atomic N adsorbed on α-cristobalite SiO2(101) with 4.9 Si-H per nm², coverage 0.61 per nm²
functional: rev-vdW-DF2//r²SCAN+rVV10
remark: not checked against measurements; at best metastable, as a reacted form is lower in r2SCAN+rVV10; a bond of the surface opens
adsorption energy, defined as E(adsorbate/surface) − E(surface) − E(free adsorbate): -0.73 eV
adsorption energy relative to ½ N2: 4.43 eV

AlEt3 adsorbed on Si0.5Ge0.5(100)-(2×1), with one Cl on each dimer atom, coverage 0.82 per nm², intact
functional: r²SCAN+rVV10
remark: not checked against measurements; one random arrangement of the alloy; counts from the monomer, though the vapour can be largely dimers; at best metastable, as a reacted form is lower in r2SCAN+rVV10
adsorption energy, defined as E(adsorbate/surface) − E(surface) − E(free adsorbate): -0.61 eV

N2 adsorbed on Rh(111) precovered with 3.0 CH2CHCH2 per nm², 1.01 nm² cell
functional: optB88-vdW//rev-vdW-DF2
remark: the same calculation in rev-vdW-DF2 missed its lab check on clean surfaces
energy of adsorption (negative = exothermic): -0.59 eV
ΔE_ads relative to the clean surface (positive = weaker adsorption): 0.04 eV

CO on F-passivated α-Al2O3(0001) with 5.1 terminal and 5.1 bridging F per nm², coverage 0.73 per nm², intact
functional: HSE06-D3//r²SCAN+rVV10
remark: not checked against measurements
adsorption energy, defined as E(adsorbate/surface) − E(surface) − E(free adsorbate): -0.36 eV